[DFT (PBEsol)] SbVTe4, sheet: magnetization M = 0.2 μB per atom
[DFT (PBE)] Sc3InN4 in Pm-3m (remark: doubtful: it includes the strain energy of another functional's geometry): heat of formation = -1.5 eV per atom